## BaSrMg (F4̄3m, cubic)
PET-MAD-S 1.6 (machine-learned potential) results
V/N: 53.5 Å³ per atom

## CdCo₂P₂ (I4/mmm, tetragonal), +1.5% biaxial strain in the (100) plane
HSE06 results
D(E) averaged from about 0.2 eV below to about 0.2 eV above EF: 0.287 states/eV per atom
E(ε) − E(0): 4.879 meV atom⁻¹
average in-plane stress (σxx + σyy)/2 (tensile > 0): 3.975 GPa